DFT results

r2SCAN+rVV10 gives the band of the bend of OH bonded to Al and Hf (one mode per cell) at the reacting site after the step Hf-O-H* + AlMe3 → Hf-O-AlMe2* + CH4 (earlier: HfCl4 binds at O-H and loses Cl as HCl, then H2O replaces the grafted group's Cl with OH, releasing HCl (three times)) on α-cristobalite SiO2(101) with 4.9 single silanols per nm² (1.6 nm² cell) (remark: such values missed their lab check in r2SCAN+rVV10; the product may have lower forms) a harmonic frequency ω of 790 cm⁻¹.